{"formula": "BiYO₃", "sg": "Pnma", "case": "Bi-site Sn (Sn(Bi)), under the most favorable growth conditions for the defect", "xc": "r2SCAN with HSE06 band edges", "formation energy with the Fermi level at midgap [eV]": 1.56}